gaseous Ru(C4H6), name: (butadiene)ruthenium
functional: ωB97M-V without VV10//ωB97X-D3(BJ)
magnitude of the dipole moment: 2.31 D

gaseous YFCl2, name: dichlorofluoroyttrium
functional: ωB97M-V without VV10//ωB97X-D3(BJ)
magnitude of the dipole moment: 0.56 D

gaseous ZrCl4
functional: ωB97X-D3(BJ)
permanent electric dipole moment (μ): 0.01 D

gaseous IrO2Br2, name: dibromodioxoiridium
functional: ωB97M-V without VV10//ωB97X-D3(BJ)
magnitude of the dipole moment: 0.92 D

an isolated pair of neutral I and Cs atoms, lowest electronic state found, positive if the Cs end is positive
functional: scalar-relativistic r2SCAN
dipole moment with the atoms 0.35 Å apart: 0.64 D
dipole moment with the atoms 0.4 Å apart: 0.36 D
dipole moment with the atoms 0.45 Å apart: 0.39 D
dipole moment with the atoms 0.5 Å apart: -0.24 D
dipole moment with the atoms 0.6 Å apart: 0.57 D
dipole moment with the atoms 0.7 Å apart: -0.11 D

gaseous NbOF3, name: trifluorooxoniobium
functional: ωB97M-V without VV10//ωB97X-D3(BJ)
magnitude of the dipole moment: 1.15 D

gaseous Hf(OSiI(OSiH3)2)I3
functional: ωB97X-D3(BJ)
permanent electric dipole moment (μ): 1.09 D

gaseous Sn(StBu)4, from the crystal with space group P-421c, 2 formula units per primitive cell
functional: rev-vdW-DF2
net dipole moment: 0.01 D
lowest harmonic wavenumber: 23 cm⁻¹
average Sn–S bond length: 2.436 Å

gaseous Se(iPr)Cl, name: chloro(isopropyl)selenium
functional: ωB97M-V without VV10//ωB97X-D3(BJ)
magnitude of the dipole moment: 2.44 D

gaseous Ru(iPr-amd)2, iPr-amd: N,N'-diisopropylacetamidinato
functional: PBE0-D3(BJ)
magnitude of the dipole moment: 0.11 D
HOMO level: -4.79 eV
theoretical frontier orbital energy gap: 3.63 eV
zero-point vibrational energy (ZPVE): 1286.3 kJ/mol
S°(298 K): 741 J/(mol K)
harmonic wavenumber of the most intense infrared absorption: 1569 cm⁻¹

gaseous CoH, name: cobalt monohydride
functional: ωB97M-V without VV10//ωB97X-D3(BJ)
magnitude of the dipole moment: 2.86 D

gaseous SiMe3(OEt)
functional: PBE0-D3(BJ)
magnitude of the dipole moment: 0.94 D
HOMO level: -7.56 eV
theoretical frontier orbital energy gap: 7.32 eV
zero-point vibrational energy (ZPVE): 476.3 kJ/mol
S°(298 K): 431 J/(mol K)
harmonic wavenumber of the most intense infrared absorption: 1157 cm⁻¹

gaseous AlBr3
functional: PBE0-D3(BJ)
magnitude of the dipole moment: 0.00 D
HOMO level: -8.61 eV
theoretical frontier orbital energy gap: 6.89 eV
zero-point vibrational energy (ZPVE): 9.5 kJ/mol
S°(298 K): 345 J/(mol K)
harmonic wavenumber of the most intense infrared absorption: 507 cm⁻¹

gaseous Ti(C11H19NSi)Cl2 (C11H19NSi has SMILES CC(C)(C)[N-][Si](C)(C)c1ccc[cH-]1), from the crystal with space group P-1, 2 formula units per primitive cell, an ordered model of a disordered crystal
functional: rev-vdW-DF2
net dipole moment: 3.77 D
average Ti–Cl bond length: 2.255 Å
average Ti–N bond length: 1.927 Å
average Ti–C bond length: 2.372 Å

an isolated pair of neutral Ge and As atoms, lowest electronic state found, positive if the As end is positive
functional: scalar-relativistic r2SCAN
dipole moment with the atoms 0.6 Å apart: 0.23 D
dipole moment with the atoms 0.7 Å apart: 0.17 D
dipole moment with the atoms 0.8 Å apart: 0.23 D
dipole moment with the atoms 0.9 Å apart: 0.28 D
dipole moment with the atoms 1 Å apart: 0.24 D
dipole moment with the atoms 1.1 Å apart: 0.14 D

gaseous GeMe3(NHiPr)
functional: PBE0-D3(BJ)
magnitude of the dipole moment: 0.67 D
HOMO level: -6.19 eV
theoretical frontier orbital energy gap: 5.90 eV
zero-point vibrational energy (ZPVE): 578.2 kJ/mol
S°(298 K): 478 J/(mol K)
harmonic wavenumber of the most intense infrared absorption: 835 cm⁻¹

gaseous TeCl
functional: PBE0-D3(BJ)
remark: spin-orbit coupling is treated only roughly
magnitude of the dipole moment: 1.35 D
HOMO level: -6.43 eV
theoretical frontier orbital energy gap: 2.10 eV
zero-point vibrational energy (ZPVE): 2.4 kJ/mol
S°(298 K): 253 J/(mol K)
harmonic wavenumber of the most intense infrared absorption: 394 cm⁻¹

gaseous RhFCl, name: chlorofluororhodium
functional: ωB97M-V without VV10//ωB97X-D3(BJ)
magnitude of the dipole moment: 0.35 D

gaseous BCl2CH3
functional: ωB97X-D3(BJ)
permanent electric dipole moment (μ): 1.52 D

an isolated pair of neutral Be and Rb atoms, lowest electronic state found, positive if the Rb end is positive
functional: scalar-relativistic r2SCAN
dipole moment with the atoms 0.1 Å apart: 0.37 D
dipole moment with the atoms 0.125 Å apart: 0.17 D
dipole moment with the atoms 0.15 Å apart: 0.04 D
dipole moment with the atoms 0.2 Å apart: -0.04 D
dipole moment with the atoms 0.25 Å apart: 0.06 D
dipole moment with the atoms 0.3 Å apart: -0.04 D

isolated neutral Na–Mo diatomic system, lowest-lying state found, taken as positive with the positive pole at Mo
functional: scalar-relativistic r2SCAN
dipole moment with the atoms 0.5 Å apart: 1.05 D
dipole moment with the atoms 0.6 Å apart: 1.93 D
dipole moment with the atoms 0.7 Å apart: 1.70 D
dipole moment with the atoms 0.8 Å apart: 1.18 D
dipole moment with the atoms 0.9 Å apart: -0.55 D
dipole moment with the atoms 1 Å apart: -0.88 D

gaseous Sc(CH3)Br2
functional: ωB97X-D3(BJ)
permanent electric dipole moment (μ): 1.66 D

gaseous GaCl2I
functional: PBE0-D3(BJ)
magnitude of the dipole moment: 1.01 D
HOMO level: -8.31 eV
theoretical frontier orbital energy gap: 5.99 eV
zero-point vibrational energy (ZPVE): 8.6 kJ/mol
S°(298 K): 352 J/(mol K)
harmonic wavenumber of the most intense infrared absorption: 455 cm⁻¹

gaseous RuH(Me-amd)2(OH)(CO), Me-amd: N,N'-dimethylacetamidinate
functional: ωB97X-D3(BJ)
permanent electric dipole moment (μ): 2.19 D

gaseous In2(CH2SiMe3)4(OiPr)2 (CH2SiMe3 has SMILES C[Si](C)(C)[CH2-]), from the crystal with space group P-1, 2 formula units per primitive cell
functional: rev-vdW-DF2
net dipole moment: 1.09 D
average In–O bond length: 2.202 Å
average In–C bond length: 2.177 Å

gaseous CuBr
functional: PBE0-D3(BJ)
magnitude of the dipole moment: 4.65 D
HOMO level: -7.24 eV
theoretical frontier orbital energy gap: 4.27 eV
zero-point vibrational energy (ZPVE): 1.9 kJ/mol
S°(298 K): 248 J/(mol K)
harmonic wavenumber of the most intense infrared absorption: 310 cm⁻¹

gaseous B(allyl)Me2, name: (allyl)dimethylborane
functional: ωB97M-V without VV10//ωB97X-D3(BJ)
magnitude of the dipole moment: 0.59 D

gaseous ReO3H, name: hydridotrioxorhenium
functional: ωB97M-V without VV10//ωB97X-D3(BJ)
magnitude of the dipole moment: 1.55 D

gaseous Se(NiPr2)2
functional: PBE0-D3(BJ)
magnitude of the dipole moment: 0.93 D
HOMO level: -6.05 eV
theoretical frontier orbital energy gap: 5.82 eV
zero-point vibrational energy (ZPVE): 1024.4 kJ/mol
S°(298 K): 606 J/(mol K)
harmonic wavenumber of the most intense infrared absorption: 3124 cm⁻¹

gaseous Ir(allyl)(cod), cod: 1,5-cyclooctadiene
functional: PBE0-D3(BJ)
magnitude of the dipole moment: 0.49 D
HOMO level: -5.84 eV
theoretical frontier orbital energy gap: 4.60 eV
zero-point vibrational energy (ZPVE): 664.8 kJ/mol
S°(298 K): 444 J/(mol K)
harmonic wavenumber of the most intense infrared absorption: 3016 cm⁻¹

gaseous SnF4(NH2Me)
functional: PBE0-D3(BJ)
magnitude of the dipole moment: 7.01 D
HOMO level: -10.08 eV
theoretical frontier orbital energy gap: 8.10 eV
zero-point vibrational energy (ZPVE): 200.6 kJ/mol
S°(298 K): 416 J/(mol K)
harmonic wavenumber of the most intense infrared absorption: 634 cm⁻¹

an isolated pair of neutral H and Cu atoms, lowest electronic state found, positive if the Cu end is positive
functional: scalar-relativistic r2SCAN
dipole moment with the atoms 1.2 Å apart: 2.08 D